Calculated properties

Crystal & Symmetry & System & Method & Result & experiment \\
\hline
AlSi₂NbO₈ & I4̄m2, No. 119 & - & DFT-PBE & volumetric mass density 4.242 g/cm3; nearest-neighbor distance averaged over all atoms 1.692 Å; cell parameter a 6.295 Å; c 6.007 Å; mean Al-site bond distance (CN = 8) 2.122 Å & - \\
Sr2NbZrO6 & P4/mmm & - & DFT-PBEsol & volumetric mass density 5.581 g/cm3; nearest-neighbor distance averaged over all atoms 2.193 Å; cell parameter a 4.074 Å; c 8.164 Å; mean Nb-site bond distance (CN = 6) 2.024 Å & - \\
Sn₂BiTaO₆ & I4/m, No. 87 & - & DFT (LDA) & volumetric mass density 8.497 g/cm3; nearest-neighbor distance averaged over all atoms 2.113 Å; cell parameter a 5.777 Å; c 8.470 Å; mean Sn-site bond distance (CN = 4) 2.528 Å & - \\
carobbiite (potassium fluoride) & - & -1% uniaxial deformation along [001] & DFT-PBEsol & volumetric mass density 2.595 g/cm3; nearest-neighbor distance averaged over all atoms 2.628 Å; shortest K–neighbor distance in the first coordination shell 2.628 Å; longest K bond length in the first coordination shell 2.659 Å; strain averaged over the two transverse directions 0.173 % & unstrained KF (carobbiite, Fm-3m): density = 2.48 g/cm³ \\